1. cubic SiC₂N₄(110)/cubic CsPbCl₃(110) interface: r2SCAN+rVV10 shortest distance across 3.28 Å
2. ThNBr [#129], Nb atom occupying a Th lattice site: r2SCAN+rVV10 with HSE06 band edges transition level below conduction band (0/-1) 0.25 eV
3. ZrBaF₆ [#67], F vacancy, site 16o at 0.19 0.13 0.75: HSE06 transition level below conduction band (0/-1) 0.29 eV
4. Pt₄Zr₃Sb₄ [#121]: HSE06 with spin–orbit coupling undoped Seebeck coefficient (600 K) 51 μV/K
5. IrMgY [#62], Ir-193 Moessbauer spectrometry: r2SCAN quadrupole splitting (Ir) -1.96 mm/s, field gradient Vzz (Ir) -12.5 ×10²¹ V/m², field gradient's asymmetry (Ir) 0.33
6. SiAs₄Se₈ [#216], Sn atom occupying an As lattice site: HSE06 transition level above valence band (+1/0) 0.59 eV, transition level below conduction band (+1/0) 0.44 eV, transition level above valence band (0/-1) 0.72 eV, transition level below conduction band (0/-1) 0.31 eV
7. SrFe2AsP [I4mm]: r2SCAN with spin–orbit coupling magnetic anisotropy constant 0.056 MJ/m³, magnetic anisotropy energy 0.017 meV per magnetic atom
8. AuCs₄SF [#107]: r2SCAN+rVV10 field gradient Vzz (Au) 0.052 ×10²¹ V/m², field gradient's asymmetry (Au) 0.00, quadrupole coupling size (Au) 0.688 MHz, highest NQR line (Au) 0.344 MHz
9. FeLi₂Cl₄ [#65]: r2SCAN+U shifted to the HSE06 gap onset of direct absorption at 1 per μm 4.08 eV, theoretical onset above band gap 0.23 eV, onset of direct absorption at 10 per μm 5.56 eV, direct absorption at 589 nm 0.00 per μm, efficiency of an ideal solar cell 0.5 μm thick by direct absorption 0.0 %
10. AuKS [#63]: r2SCAN+rVV10 field gradient Vzz (Au) -54.1 ×10²¹ V/m², field gradient's asymmetry (Au) 0.06
11. TaZnO₃F [#2], W atom occupying a Ta lattice site: r2SCAN with HSE06 band edges zero phonon line (hole capture at charge 0) 4.26 eV, relaxation energy (hole capture at charge 0) 1.40 eV, mean phonon energy (hole capture at charge 0) 67 meV, classical barrier to nonradiative capture (hole capture at charge 0) 1.46 eV, emission peak if radiative (hole capture at charge 0) 2.86 eV, emission width at 300 K (hole capture at charge 0) 0.78 eV
12. Fe6ZnGe [P-6m2]: r2SCAN with spin–orbit coupling orbital moments (spins along c, Zn) -0.002 μB, orbital moments (spins along a, Zn) -0.003 μB